Calculated properties

We ran rSCAN on ordered Cd0.25Zn0.75Te0.5Se0.5 (space group Pmm2) (remark: doubtful: it includes the strain energy of another functional's geometry) and found that its energy of mixing from CdZn3Se4 and CdZn3Te4 in the Pmm2 structure is 19.64 meV/atom.